Computed values

Compound; Space group; Case; Theory; Remark; Result
aqueous conversion of [Ti(C6H4NO2)(OH)3(H2O)] (distorted octahedral, singlet, ligand bound by 1 carboxyl O and 1 ring N) to [Ti(C6H4NO2)(OH)3] (trigonal bipyramidal, singlet, ligand bound by 1 carboxyl O and 1 ring N); -; "balanced by liquid water; ligand, in any protonation state: picolinate"; ωB97M-V/SMD//B3LYP-D4 with no outer waters; not checked against measurements; standard Gibbs free energy change at 25 °C 6.7 kJ/mol
gaseous AlMeCl2(CO); -; -; PBE0-D3(BJ); -; "permanent electric dipole moment 3.17 D; HOMO energy level -8.49 eV; calculated HOMO–LUMO gap 5.99 eV; E_ZPE 121.2 kJ/mol; standard-state entropy at 298 K 398 J/(mol K); harmonic wavenumber of the most intense infrared absorption 2297 cm⁻¹"
reaction Al(N(CH3)2)2(EtCp)* → Al(N(CH3)2)2* + (EtCp)* on Al/Co-terminated CoAl(110); -; -; r2SCAN+rVV10//rev-vdW-DF2; "the same calculation in rev-vdW-DF2 missed its lab check; the energy of spin polarization is rev-vdW-DF2's; the slab's lower magnetic state isn't used"; "activation energy from the adsorbed reactant 0.53 eV; apparent activation energy relative to the gas-phase reactant -3.37 eV"
clean (110) surface of NiAl; -; Zr atom (bonded to 4 Cl, and to Ni of the surface) of intact adsorbed ZrCl4, adsorbate coverage of 1.08 per nm²; RPBE ΔSCF on r2SCAN+rVV10 geometries; "its lab check passed, but had no case like this; its calibration, in a metal, may not carry over; less sure for a transition metal in a compound"; Zr 3d5/2 XPS peak position on a Fermi-referenced binding-energy scale calibrated with one measured line 180.47 eV
gas-phase reaction Se(iPr)Cl → SeCl + iPr; -; -; a collision-limit estimate on CCSD(T)//PBE0-D3(BJ); not checked against measurements; "upper limit of log10 k∞ (k∞ in s⁻¹) at 200 °C -9.4; upper limit of log10 k∞ (k∞ in s⁻¹) at 300 °C -4.4; upper limit of log10 k∞ (k∞ in s⁻¹) at 400 °C -1.0"
free-standing rutile (P42/mnm) SnO₂(001) slab with 7 cation layers; -; bare surfaces; PBEsol on r2SCAN+rVV10 geometries; not checked against measurements; "γ_surf (mean of both faces) 2.01 J m⁻²; ΔE vs. bulk rutile (P42/mnm) 808.4 meV per cation; unsigned vacuum potential jump ΔV_vac between opposite faces 0.01 eV"
ordered Hf₀.₅Zr₀.₅O₂; Pc; carbon replacing oxygen, polar orthorhombic phase, Hf and Zr in alternate (001) planes, charge -1, spin 1/2, on the O site with 2 Hf and 2 Zr at a mean 2.19 Å, about C1 symmetry, nucleus: Zr with 6 O at 2.04 to 2.32 Å and 1 C at 2.19 Å, 2.19 Å from the atom with the most spin; r2SCAN on HSE06 geometries; "this charge is never the stable one; the isotropic part lacks core polarization; in a test radical the isotropic part was over 25% off the all-electron value"; ⁹¹Zr dipolar hyperfine term T (A∥ = a_iso + 2T) -8.69 MHz
free-standing (100)-cut slab of Pbca TiO₂ (brookite) containing 10 layers of metal atoms; -; bare slab, Miller indices for a 9.2 × 5.4 × 5.1 Å cell; r2SCAN+rVV10; not checked against measurements; "effective coordination number (ECN) in cation layer 1 from the surface, top and bottom averaged 4.3; effective coordination number (ECN) in cation layer 2 from the surface, top and bottom averaged 5.9; effective coordination number (ECN) in cation layer 3 from the surface, top and bottom averaged 5.8; effective coordination number (ECN) in cation layer 4 from the surface, top and bottom averaged 5.8; effective coordination number (ECN) in cation layer 5 from the surface, top and bottom averaged 5.8"
F in-diffusion at Si-terminated tetragonal MoSi₂(112); -; θ_F = 1.2 atoms/nm², lowest surface minimum → lowest subsurface minimum ≤ 2.15 Å deep; rev-vdW-DF2; "not checked against measurements; the saddle leads to a state with a displaced host atom"; "overall energy barrier without zero-point correction 4.85 eV; ZPE correction to E_a -0.01 eV; prefactor of the rate constant at 300 °C 2.1e+12 s⁻¹"
unsupported (010) nanosheet comprising 6 cationic layers of m-HfO₂ (P21/c); -; HF adsorbed on both faces, 2 per 26 Å² on each; r2SCAN+rVV10; "not checked against measurements; sensitive to the arrangement of H; the k-mesh can miss a band edge"; "E_vac − E_VBM averaged over both surfaces 7.64 eV; electron affinity averaged over both surfaces 2.90 eV; calculated energy band gap (counting any surface states) 4.74 eV"
La₅RuPb₃; P6₃/mcm; r2SCAN lattice parameters and atomic positions; r2SCAN + SOC + Boltzmann transport with a constant mean free path; "the same calculation in r2SCAN missed its lab check; the mean Hall coefficient's sign depends on the scattering that is assumed; so anisotropic that a polycrystal's value can lie far from the mean"; "ordinary Hall coefficient for B ∥ a and ω_cτ ≪ 1 at 295 K (R_H < 0 for electrons) -1.32 ×10⁻¹⁰ m³/C; normal Hall coefficient at 295 K in a weak magnetic field parallel to c (negative for n-type conduction) -14.3 ×10⁻¹⁰ m³/C; ordinary Hall coefficient R_0 in the weak-field limit at 295 K, averaged over directions (negative for electron-like carriers) -5.66 ×10⁻¹⁰ m³/C"
amorphous InGaZnO₄ cooled from the melt at 3 K/ps; -; "Ga atom (bonded to 5 O; 3.06 Å from the defect) at an O vacancy holding one H (charge -1; as H on metal; the missing O was bonded to 1 In, 1 Ga and 2 Zn; nearest metals Zn at 1.6 Å, Zn at 1.9 Å, Ga at 2.2 Å, In at 2.6 Å and Ga at 3.0 Å)"; DFT-r2SCAN; "such values missed their lab check; a learned potential made the glass; metals trap two of the electrons, and in HSE06 such forms are almost never as stable as charge +1; the sign means little, as η is near 1"; "⁷¹Ga quadrupolar coupling constant C_Q -8.2 MHz; EFG asymmetry parameter η 0.91"
Cu self-diffusion along the coincidence interface of Cu(111) with Si-terminated 3C-SiC(111); -; matched at 13:9 surface cells, rotated by 13.9°, SiC strained by -1.4% and -1.4%; DFT-r2SCAN; "this method missed its lab check; an idealized interface"; "activation energy for diffusion along [1̄01] (including any defect formation energy) 1.60 eV; activation energy for diffusion along [12̄1] (including any defect formation energy) 1.60 eV; activation energy in the easiest direction minus the bulk value -0.36 eV"
Pb vacancy at the 180° domain wall on (100) in tetragonal PbTiO₃; -; pseudomorphic to SrTiO₃, q = -2, defect coordinates (0, 0, 0) referred to the non-polar parent structure, defect coverage of one per 65 Å² of wall, planar wall displacement; r2SCAN on r2SCAN+rVV10 geometries; "not checked against measurements; uncorrected for its images' field, which can attract the wall"; "energy barrier for the domain wall to step through the defect in the easier direction 0.254 eV; harder-direction activation barrier for a domain-wall step across the defect 0.381 eV; overall energy barrier for the domain wall to pass the defect, easier direction 0.525 eV; overall energy barrier for the domain wall to pass the defect, harder direction 0.526 eV"
Si₂CN₄; Aea2; boron replacing nitrogen, at the 8b Wyckoff position with 1 C nearest neighbours, average distance 1.21 Å; r2SCAN with HSE06 band edges; "the carriers may be the host's own; a charge may not be stable"; lowest stable net charge -2 e
decomposition of surface-bound CHC(C)CHCHC to surface-bound CHCHC and CHCC on silicon-terminated NiSi₂(111); -; -; r2SCAN+rVV10//rev-vdW-DF2; "not checked against measurements; the surface itself rearranges"; ΔE of reaction with adsorbates at infinite separation 0.50 eV
NH₂- and H-covered AlN(101̄0), each outermost Al bearing one NH₂ and each outermost N one H; -; reaction N-H* + SiMe3(NMe2) → N-SiMe3* + HNMe2 (first ligand exchange), 0.93 nm² slab cell; r2SCAN+rVV10; not checked against measurements; "reactant adsorption energy (negative if bound) -0.60 eV; reaction energy from separated reactants to separated products -0.23 eV; ΔE_rxn from the separated reactants to the adsorbed products, prior to desorption -0.64 eV; product desorption energy 0.41 eV"
gas-phase reaction HfCl4 + SiF(OSiH3)3 → HfCl3F + SiCl(OSiH3)3; -; "second reactant: a molecular model of a fluoride; surface modeled: silica"; ωB97M-V//ωB97X-D3(BJ); another of the model's groups binds in the highest saddle, which may lie too low; "Eckart tunnelling factor κ at 100 °C for the highest TS 1; Eckart tunnelling factor κ at 200 °C for the highest TS 1; Eckart tunnelling factor κ at 300 °C for the highest TS 1; Eckart tunnelling factor κ at 400 °C for the highest TS 1"
beta-Si₃N₄; -; interstitial hydrogen neighboring titanium replacing silicon, charge -2, Cs symmetry, local vibrational mode: the 4th highest of 7, mostly of atoms other than the defect's H; DFT-r2SCAN; -; "fraction of the mode's kinetic energy on an N atom 2.14 Å from the defect's H (larger fraction of 2 such atoms) 0.38; fraction of the mode's kinetic energy on an N atom 2.14 Å from the defect's H (smaller fraction of 2 such atoms) 0.36; fraction of the mode's kinetic energy on a nearby Si atom (larger contribution of 2 such atoms) 0.06; mode kinetic energy fraction on the smaller contributor of 2 nearby Si atoms 0.06; mode KE fraction on one Si (1.74 Å from defect H) 0.03; mode KE fraction on one Si (1.75 Å from defect H) 0.03"
bare C54-TiSi2(001); -; F atom (bonded to Ti of the surface) of adsorbed atomic F, coverage 0.64 per nm²; RPBE ΔSCF on r2SCAN+rVV10 geometries; "its lab check passed, but had no case like this; the thin slab distorts; the surface is metastable, as it has a lower form"; F 1s XPS peak position on a Fermi-referenced binding-energy scale calibrated with one measured line 683.75 eV
W self-diffusion in bulk bcc W; -; -; DFT-r2SCAN; this method missed its lab check; "migration barrier of the W vacancy 1.92 eV; migration barrier of the W self-interstitial 0.00 eV"
the reaction CH2NH* → CH2N* + H* on Ni/Si-terminated NiSi(111); -; -; RPBE//rev-vdW-DF2; not checked against measurements; ΔE of reaction with adsorbates at infinite separation -0.04 eV
gas-phase dissociation i-C3F7OCH3⁺ → CH3OCFCF3⁺ + CF3; -; parent molecule: heptafluoroisopropyl methyl ether; ωB97M-V//ωB97X-D3(BJ); not checked against measurements; dissociation energy at 0 K 0.37 eV
Ta substitutional at the Mo site of freestanding single-layer 2H-MoTe₂; -; -; r2SCAN+rVV10; "depends on the cell's size; such values missed their lab check"; "E(+1/0) - E_VBM -0.21 eV; donor ionization energy (+1/0) 1.38 eV; vacuum-aligned ε(+1/0) -5.28 eV"
gas-phase reaction Ni(dmap)2 + HF → NiF(dmap) + Hdmap; -; dmap: 1-dimethylamino-2-propoxo; ωB97M(2)//PBE0-D3(BJ); "not checked against measurements; the saddle lies below the separated products; far from the other functionals; a ground state's spin is unsure; the reactants first form a complex; the products need a change of spin; the barrier from the reactants' complex may be much higher"; one-step activation enthalpy at 298 K relative to the separated reactants 7.9 kJ/mol
a bilayer of α-In2Se3-type In2S3 (fourfold side up) on α-In2Se3-type In2S3 (fourfold side down) sliding from AbBcA BaCcB to AbBcA CbAaC stacking; -; sites lettered from the bottom, anions in capitals; rev-vdW-DF2; "not checked against measurements; a layer's own planes slip at some shifts, so it may keep its form only by symmetry; sensitive to the choice of valence shells; a change to the β form may be easier than sliding"; "activation energy for interlayer sliding 22.35 meV per unit cell; energy barrier per unit area for interlayer sliding 1.705 meV/Å²"
gaseous OsO3; -; name: osmium trioxide; ωB97X-D3(BJ); -; zero-point energy correction 0.248 eV
wz-GaN with a cation-site Sc concentration of 25%; -; (0001) layer biaxially strained by 0%, one quasi-random Ga₃₆Sc₁₂N₄₈ structure, one polar domain; DFT (LDA); not checked against measurements; "e33 1.58 C m⁻²; e31 -0.56 C m⁻²; e15 -0.29 C m⁻²; effective thin-film piezoelectric coefficient e31,f -1.29 C m⁻²"
gas-phase reaction Sc(Me-amd)3 → Sc(Me-amd)2(CH3) + CH3NCNCH3; -; Me-amd: N,N'-dimethylacetamidinate; rev-vdW-DF2//PBE0-D3(BJ); not checked against measurements; reaction enthalpy at 298 K 255.4 kJ/mol
methylated a-SiO₂ slab modeling SiOCH, bearing 2.8 Si-CH₃ groups and 1.4 OH groups per nm²; -; "tetrakis(dimethylamido)hafnium adsorbed on a full inhibitor layer of butylphosphonic acid (bound by BuPO3H2 + OH* → PC4H10O3* + H2O; 0.7 per nm²), 1.45 nm² periodic slab, gas held at 10 Pa"; transition-state theory on optB88-vdW//r2SCAN+rVV10; "not checked against measurements; one patch of a glass that a learned potential made; the slab may have a lower form; with estimated vibrations"; log10 of the fractional coverage of physisorbed or chemisorbed intact molecules in equilibrium with the gas at 250 °C, not counting reactions -5.9
formation of SiH₃(NH₂) and Si(OH)₃(NH₂) from NH₃ and Si(OH)₃(NHSiH₃) in aqueous solution; -; in pure water, 1 M undissociated molecules, continuum solvation only; PBE0-D3(BJ)/SMD//B3LYP-D4; checked against only a few measurements; ΔG_rxn at 25 °C 7.0 kJ/mol
Cu; Fm-3m; S on Cu's site; DFT-PBEsol; this method missed its lab check; "trace of the relaxation volume tensor 3.2 Å³; biaxial strain coefficient of the formation energy, (111) plane, tensile strain positive -42 meV/%; strain derivative of the defect formation energy under uniaxial tension along [100] -6 meV/%"